Computed values

With DFT-r2SCAN, we obtain for the (201) face of Sc2AuGa2 [No. 127] (terminated by Ga over Sc) a surface relaxation Δz of the outer Ga atoms (relative to the slab center, outward positive) of 0.04 Å. Calculations on a Tl dopant on a Pb site (Tl(Pb)) in ordered PbZr0.75Ti0.25O3 [No. 1] (on the 1a site, fractional coordinates 0.24, 0.5, 0.74) with DD-RSH-CAM yield a (+/−) level relative to the valence band maximum of 1.05 eV and a (+/−) level's depth below the conduction band minimum of 3.40 eV. Calculations on the (110) surface of Mg2SnGeN4 [Pmn21] (ending in SnN over Mg) with DFT-r2SCAN yield a specific surface energy of 1.76 J/m². With r2SCAN+rVV10 on a learned potential's paths, we obtain for Pd vacancy (V(Pd)) diffusion in Pd3P2S8 [No. 164] (ion charge: 2, path: the easiest) a migration energy ΔEm of 1.47 eV.